Formula & Symmetry & System & Theory & Remark & Result \\
\hline
InGaZnO4 (IGZO) & #10 & hydrogen interstitial paired with an oxygen interstitial (H(i)–O(i)), ordered cations, spin moment of 1 μB in the +2 charge state and 0 μB in the +1 charge state, with the +1 state in a metastable geometry & r2SCAN & the pair isn't bound at some charges; one charge would lose its carrier to a band; such values missed their lab check & energy released on relaxing charge state +1 from the equilibrium geometry of charge state +2 to its own 1.20 eV \\
α-cristobalite SiO2(101) with 4.9 single silanols per nm² & - & band of the Si-O stretch of OH bonded to Si (mixed with the motion of the slab's own bonds; the 3rd highest in wavenumber of 3 such; one mode per cell) at the reacting site after the step O-H* + Si(nPr)(OMe)3 → O-Si(nPr)(OMe)2* + MeOH, 1.6 nm² cell & rev-vdW-DF2 & such values missed their lab check in r2SCAN+rVV10; the product may have lower forms & harmonic frequency 879 cm^-1 \\